bond-breaking step that turns adsorbed AlClF2 into adsorbed AlF2 plus chlorine adatom on Al/Ru-terminated RuAl(110) by optB88-vdW//rev-vdW-DF2 (remark: this method puts whole depositions too far uphill) → reaction energy E_rxn, non-interacting separate adsorbates 0.05 eV
reaction Al(hfac)(CH3)* → Al(hfac)* + CH3* on Rh(100), hfac: hexafluoroacetylacetonate by rev-vdW-DF2 (remark: this method puts whole depositions too far uphill) → reaction energy E_rxn, non-interacting separate adsorbates 0.47 eV
the reaction CH3CH2I* → CH2CH2I* + H* on Ir(111) precovered with 2.9 PF3 per nm², 1.03 nm² cell by r²SCAN+rVV10//rev-vdW-DF2 (remark: not checked against measurements) → reaction energy E_rxn, non-interacting separate adsorbates -0.09 eV
a-Si3N4 with 4.3 NH2/nm² and 4.3 NH/nm², etch step (*N)SiF3 + HF(g) → *NH + SiF4(g) (HF breaking the last Si-N back bond; once the site has reacted with 2 HF), Si site with initial Si-F bond lengths of 1.57, 1.58 and 1.59 Å and Si-N of 1.68 Å, cleavage of the 1.68 Å bond, 1.16 nm² surface cell by r²SCAN+rVV10 (remark: not checked against measurements; its edge-sharing tetrahedra may be unusually reactive; one patch of a glass that a learned potential made; one site of one small amorphous model; the reference surface relaxed to a lower form; the surface is metastable, as it has a lower form) → E_rxn (non-interacting products minus non-interacting reactants) -0.77 eV, adsorbed product complex energy with respect to the isolated reactants -1.18 eV, desorption energy of the gas-phase product 0.41 eV
otherwise H-passivated Ge(001)-2×1 surface, reaction SiH2CH3* + H* → SiH2* + CH4(g) (elimination from an adsorbed fragment; the group's CH3 leaves with the other site's H) at the two atoms of one dimer (Ge-SiH2CH3 and Ge-H), 2.56 nm² surface cell by RPBE//r²SCAN+rVV10 (remark: not checked against measurements; the path's product lies well above the lowest) → energy change of reaction, final state = separated products 1.24 eV, reaction energy, final state = products on the surface before desorption 1.32 eV, product desorption energy -0.07 eV
dissociation of adsorbed Al(C2H5)Cl into adsorbed AlCl and C2H5 on the Al-terminated (110) surface of D0₂₃ ZrAl3 by optB88-vdW//rev-vdW-DF2 (remark: this method puts whole depositions too far uphill) → reaction energy E_rxn, non-interacting separate adsorbates 0.40 eV
SiH3CH3* dissociation to SiH2CH3* + H* on the (100) face of Ni-terminated δ-Ni2Si, axes chosen so that b < a < c, carrying 13.4 Si per nm², surface cell area 1.05 nm² by rev-vdW-DF2 (remark: not checked against measurements; the surface itself rearranges) → reaction energy E_rxn, non-interacting separate adsorbates -1.28 eV
hydroxylated rutile SnO2 (110) surface with terminal and bridging OH densities of 4.7 and 4.7 nm⁻² respectively, reaction O-H* + O-SnMe(NMe2)2* → (O)2SnMe(NMe2)* + HNMe2 (later ligand exchange; following O-H* + SnMe(NMe2)3 → O-SnMe(NMe2)2* + HNMe2; the grafted Sn is bonded to one O and one OH of the surface), 1.29 nm² surface cell by rev-vdW-DF2//r²SCAN+rVV10 (remark: not checked against measurements; other bonds change too; sensitive to the slab's thickness) → energy change of reaction, final state = separated products 0.73 eV, reaction energy, final state = products on the surface before desorption -0.07 eV, product desorption energy 0.80 eV
bond-breaking step HCOOH* → COOH* + hydrogen adatom on molybdenum (321) with a preadsorbed CO density of 9.0 nm⁻², surface cell area 1.11 nm² by RPBE//rev-vdW-DF2 (remark: not checked against measurements; the surface itself rearranges; the layer rearranges into a higher form than its reference, and a lower one may exist; the layer has a lower arrangement that the search missed; the search may have missed a lower arrangement of the layer) → reaction energy E_rxn, non-interacting separate adsorbates -0.34 eV
MoBr2* → MoBr* + Br* on O-precovered, Si-terminated tetragonal MoSi2(112) (12.1 O/nm²), surface cell area 1.24 nm² by rev-vdW-DF2 (remark: this method puts whole depositions too far uphill; the surface itself rearranges; a bond is so stretched that an adsorbate may be little more than its pieces; the layer rearranges into a higher form than its reference, and a lower one may exist; the layer has a lower arrangement that the search missed; may include a further rebuilding of the surface) → reaction energy E_rxn, non-interacting separate adsorbates -0.28 eV
reaction H2* → 2 H* on Al-terminated θ-CuAl2(001) precovered with 7.5 I per nm², surface cell area 1.46 nm² by RPBE//rev-vdW-DF2 (remark: not checked against measurements; the surface itself rearranges; may include a further rebuilding of the surface) → reaction energy E_rxn, non-interacting separate adsorbates 0.40 eV
bond-breaking step CH3CH2OH* → CH3CHOH* + hydrogen adatom on ruthenium (0001) with a preadsorbed CO density of 9.8 nm⁻², surface cell area 1.02 nm² by r²SCAN+rVV10//rev-vdW-DF2 (remark: not checked against measurements; includes a transfer of charge that depends on the cell, and is probably overstated) → reaction energy E_rxn, non-interacting separate adsorbates 0.36 eV
amorphous La2O3 network, reaction La-O + NH3 → La-NH2 + H-O of one molecule with one La-O bond, for one 2.46 Å La–O linkage taken as typical, its attacked La having 7 bonds to O and its outgoing O bridging 4 La at 104°, 106° and 135° to the linkage by r²SCAN on r²SCAN+rVV10 geometries (remark: the same calculation in r2SCAN+rVV10 missed its lab check on reaction energies; a learned potential made the glass; other bonds change too; the search is unsure in glasses with a metal; the attacked bond doesn't fully break; includes a lasting rearrangement of the glass) → product-state energy with the free molecule plus empty glass as the zero of energy (negative = more stable) 0.56 eV
OH-terminated α-cristobalite SiO2(101) with 4.9 OH nm⁻² as single silanols, reaction O-AlBr2* + NH3 → O-AlBr(NH2)* + HBr (co-reactant's ligand exchange; following O-H* + AlBr3 → O-AlBr2* + HBr; the grafted Al is bonded to one O and one OH of the surface), 1.63 nm² supercell by rev-vdW-DF2//r²SCAN+rVV10 (remark: not checked against measurements; other bonds change too) → E_rxn (non-interacting reactants to non-interacting products) -0.67 eV
dissociation of adsorbed SiH2I2 into adsorbed SiHI2 and H on the Si-terminated C54-TiSi2(111) surface precovered with 3.7 N(CH3)2/nm², surface cell area 1.36 nm² by rev-vdW-DF2 (remark: not checked against measurements; it may split as it lands; the layer rearranges into a higher form than its reference, and a lower one may exist) → reaction energy E_rxn, non-interacting separate adsorbates -0.50 eV
reaction Co(acac)2* + H* → Co(acac)* + Hacac* on Co/Si-terminated CoSi2(110), Hacac: acetylacetone (enol), acac: acetylacetonate by optB88-vdW//rev-vdW-DF2 (remark: this method puts whole depositions too far uphill) → reaction energy E_rxn, non-interacting separate adsorbates -0.95 eV